Au5O(BO3) (C2/c, No. 15) by DFT (r2SCAN) → crystal density 11.23 g/cc, formation energy with respect to competing phases 166 meV per atom, cohesive energy 4.00 eV/atom
O-form P2O5 by r²SCAN+rVV10 → crystal density 2.74 g/cc, formation energy with respect to competing phases 14 meV per atom, cohesive energy 5.20 eV/atom; vs expt.: density 2.72 g/cm³ (O-form, orthorhombic); P2O5 (phase not stated): cohesive energy 3385.8 kJ/mol (atomization enthalpy from thermochemical formation enthalpies)
Sc3ZrN (P4/nmm, No. 129) by DFT (r2SCAN) → crystal density 4.22 g/cc, formation energy with respect to competing phases 63 meV per atom, cohesive energy 5.33 eV/atom, DOS(E_F) 0.87 per eV per atom
ZnAl2SiN4 (Cmc21, No. 36) by DFT (r2SCAN) → crystal density 4.08 g/cc, formation energy with respect to competing phases -3 meV per atom, cohesive energy 5.36 eV/atom
FeSc2TaS6 (P31m, No. 157) by r²SCAN+rVV10 → crystal density 4.40 g/cc, formation energy with respect to competing phases 62 meV per atom, cohesive energy 5.55 eV/atom, DOS(E_F) 0.13 per eV per atom
TiRu2O7 (C2/c, No. 15) by r²SCAN+rVV10 → crystal density 5.75 g/cc, formation energy with respect to competing phases 16 meV per atom, cohesive energy 5.58 eV/atom
CrTh2N3 (Immm, No. 71) by DFT-PBEsol → crystal density 10.95 g/cc, formation energy with respect to competing phases -70 meV per atom, DOS(E_F) 0.16 per eV per atom; vs expt.: density 10.623 g/cm³ (U2CrN3 type, X-ray density)
Co2Hf2NbN5 (P21/m, No. 11) by DFT (r2SCAN) → crystal density 9.94 g/cc, formation energy with respect to competing phases 115 meV per atom, cohesive energy 6.30 eV/atom